Calculations on Zr2Nb4C3N3 (P3m1) with DFT (PBE) yield a cell parameter a of 3.106 Å, a c of 16.37 Å, a mass density of 7.675 g/cm^3, a nearest-neighbor distance averaged over all atoms of 2.227 Å, a shortest Zr–X distance (X in the first shell) of 2.242 Å and a longest Zr bond length in the first coordination shell of 2.349 Å.
With DFT (PBEsol), we obtain for Ga2Al2P3Sb (Pm) (remark: without LO-TO splitting) a highest Γ-point phonon frequency of 432 1/cm.